* clean Ir(111), surface Ir atom (bonded to 9 Ir, and to Cl and Ta of the adsorbate; 0.1 Å above the adsorbate-free surface's top heavy atom; one of 2 alike) beside the adsorbed product of the step TaCl5 → TaCl4* + Cl*, θ = 0.98 nm⁻²: RPBE ΔSCF on r2SCAN+rVV10 geometries (remark: its lab check passed, but had no case like this; the product may have lower forms) Ir 4f7/2 BE (vs. EF, one-point calibration to experiment) 60.50 eV, Ir 4f7/2 chemical shift referenced to the substrate's own Ir 4f7/2 line -0.31 eV